Computed values

According to r²SCAN+rVV10, Mg3AgTlTe5 [P1, no. 1] has an E_f of -0.64 eV/atom.
At the DFT (r2SCAN) level, Ge13Si4 [P3m1, no. 156] (nonmagnetic calculation) shows an E_f of 0.22 eV/atom.
At the DFT (r2SCAN) level, Zr4LiO4N2 [P2/m, no. 10] shows an E_f of -2.65 eV/atom.
At the r²SCAN+rVV10 level, LaBi4CrV5W3O32 [P1] shows an E_f of -2.27 eV/atom.
At the r²SCAN+rVV10 level, Ga2MgLuSrS6F [P312, no. 149] shows an E_f of -1.77 eV/atom.
At the DFT (r2SCAN) level, HfMg2Li2O5 [C2/m, no. 12] shows an E_f of -2.98 eV/atom.
At the DFT (r2SCAN) level, CsBa2Ta2O9B [P-421m, no. 113] shows an E_f of -3.02 eV/atom.
According to DFT (r2SCAN), Co2UAsN [Cmcm, no. 63] has an E_f of -0.69 eV/atom.
According to hybrid DFT (HSE06), Y7ScO12 [C2/c] has an E_f of -3.71 eV/atom.
At the DFT (r2SCAN) level, MoW2Ta [Pmma, no. 51] shows an E_f of -0.12 eV/atom.
At the DFT (r2SCAN) level, RhCoTlO4 [P21/m, no. 11] shows an E_f of -1.02 eV/atom.
At the B3LYP level, PtAu18Al18S35 [P3m1] shows an E_f of -0.90 eV/atom.
At the DFT (r2SCAN) level, Zr2Gd2O7 [Fd-3m, no. 227] shows an E_f of -3.75 eV/atom.
According to DFT (r2SCAN), Mo4Cu2O13 [P-1, no. 2] has an E_f of -1.80 eV/atom.
According to r²SCAN+rVV10, NaTi5O4 [P63mc] has an E_f of -2.31 eV/atom.
At the DFT (r2SCAN) level, Gd3TiO6 [Ia-3] shows an E_f of -3.51 eV/atom.
At the DFT (r2SCAN) level, PaLuO4 [I41/amd, no. 141] shows an E_f of -3.98 eV/atom.
At the r²SCAN+rVV10 level, CsAgIn4 [P4/nmm] shows an E_f of -0.14 eV/atom.
At the DFT (r2SCAN) level, Al4Cu3CeO12 [Im-3, no. 204] shows an E_f of -2.42 eV/atom.
At the DFT (r2SCAN) level, Pd14Sr2C [P3m1, no. 156] (nonmagnetic calculation) shows an E_f of -0.15 eV/atom.
According to r²SCAN+U+rVV10, TaCo2AsO6 [R-3, no. 148] has an E_f of -1.95 eV/atom.
At the DFT (r2SCAN) level, IrCoSc2Si2 [Pmc21, no. 26] shows an E_f of -1.00 eV/atom.
According to r²SCAN+rVV10, PdNbAs8 [P-31c, no. 163] has an E_f of -0.24 eV/atom.
At the DFT (r2SCAN) level, InPd2Lu2 [P4/mbm, no. 127] shows an E_f of -0.91 eV/atom.
According to DFT (r2SCAN), VBiO5 [C2/c, no. 15] has an E_f of -1.61 eV/atom.
At the DFT-PBEsol level, Ta4Pt2N3 [P63/mmc, no. 194] shows an E_f of -1.03 eV/atom.
At the DFT (r2SCAN) level, CaAl2SiN4 [P21] shows an E_f of -1.39 eV/atom.
At the DFT (r2SCAN) level, Ac2O2S [P-3m1, no. 164] shows an E_f of -3.42 eV/atom.
At the r²SCAN+rVV10 level, VAg2KO4 [I4/mcm, no. 140] shows an E_f of -1.61 eV/atom.
According to hybrid DFT (HSE06), BaLaScO4 [Pnma] has an E_f of -3.36 eV/atom.
According to DFT (r2SCAN), Al2PBr3 [I-42d, no. 122] has an E_f of -1.05 eV/atom.
At the DFT (r2SCAN) level, Mg2CaLi4Si2N6 [C2/m, no. 12] shows an E_f of -1.05 eV/atom.